Calculated properties

With r²SCAN+rVV10, we obtain for an N atom (in Cl2H3HfN2; bonded to H, N and Hf; accepting an H bond from O) of the adsorbed product of the step O-HfCl3* + N2H4 → O-HfCl2(NHNH2)* + HCl (earlier: HfCl4 binds at O-H and loses Cl as HCl) on α-cristobalite SiO2(101) with 4.9 single silanols per nm² (coverage 0.61 per nm²) (remark: the product may have lower forms) a d_N-H of 1.01 Å, a r(N-N) of 1.44 Å, a d_N-Hf of 2.07 Å, a hydrogen-bond distance to the H of the donor O–H group of 1.83 Å and a vertical offset Δz from the highest non-H atom of the pre-adsorption surface of 1.1 Å. With r²SCAN+rVV10, we obtain for a surface N atom (bonded to H and Si, and to Hf of the adsorbate; donating an H bond to N; level with the adsorbate-free surface's top heavy atom) beside the adsorbed product of the step N-H* + HfCl4 → N-HfCl3* + HCl on β-Si3N4(10-10) with 4.5 NH2 and 4.5 NH per nm² (coverage 0.76 per nm²) (remark: the product may have lower forms) a d_N-H of 1.02 Å, a d_N-Si of 1.71 Å, a bond length between surface N and adsorbate Hf of 2.01 Å and a donated H-bond length (H···N) of 2.12 Å.